Computed values

Task: estimate the r²SCAN ΔSCF on r²SCAN+rVV10 geometries result for a surface O atom (bonded to H and Si, and to Ti of the adsorbate; donating an H bond to O; 0.6 Å below the adsorbate-free surface's top heavy atom) beside intact adsorbed TiF4 on amorphous SiO2 with 4.1 OH per nm² (coverage 0.69 per nm²) (remark: its lab check passed, but had no case like this; one small patch, and a learned potential made the glass; the surface is metastable, as it has a lower form).
Answer: O 1s BE (vs. E_vac of the adsorbate-free surface, one-point calibration to experiment) 538.56 eV, O 1s BE shift from the substrate signal 0.35 eV, O 1s CLS in the initial-state approximation, relative to the substrate peak 0.06 eV and ΔBE_final(O 1s) vs. substrate peak 0.29 eV

Task: estimate the PBEsol ΔSCF on r²SCAN+rVV10 geometries result for a surface O atom (bonded to 5 Al; 2.2 Å below the adsorbate-free surface's top heavy atom) beside the adsorbed product of the step Hf(NEtMe)4 → Hf(NEtMe)3* + NEtMe* on pristine α-Al2O3(0001) (coverage 0.73 per nm²) (remark: its lab check passed, but had no case like this; the product may have lower forms).
Answer: O 1s BE (vs. E_vac of the adsorbate-free surface, one-point calibration to experiment) 535.62 eV and O 1s BE shift from the substrate signal 0.15 eV